Calculated properties

LAK on r²SCAN geometries gives InAlP2 (P-4m2) with C on 12.5% of the In sites (1.4×10²¹ cm⁻³) (ordered alloy, periodic array of neutral dopants, at the undoped r2SCAN lattice, site symmetry m, no spin-orbit coupling) (remark: not checked against measurements; another form is close in energy, and other methods may prefer it) a calculated band-centre energy of the second-lowest majority-spin gap-state band, referenced to the VBM of 2.01 eV, a calculated bottom of the second majority-spin impurity band from the bottom of the gap, above the valence-band edge of 1.60 eV, a calculated top of the second-lowest in-gap impurity band (majority spin) vs. VBM of 2.24 eV, an occupation of the second-lowest majority-spin in-gap impurity band of 0.0 %, a second-lowest majority-spin in-gap impurity-band weight on C of 13 % and a 2nd-lowest majority-spin in-gap IB weight on C's neighbors of 31 %.